trimethyl(pyrrolidino)silane adsorbed on hydroxylated monoclinic ZrO2(-111), with 4.5 bridging OH per nm² (molecularly adsorbed at 0.75 per nm²) was studied in r2SCAN+rVV10, where its d_min(H_ads-Zr_surf) equals 2.67 Å, its shortest O-H···N hydrogen bond length, from surface H to acceptor N equals 1.76 Å, its largest Δr(Si–N) upon adsorption equals 0.032 Å, its largest Δr(C–N) upon adsorption equals 0.022 Å and its largest-magnitude change in C-C bond length on adsorption (signed) equals -0.011 Å.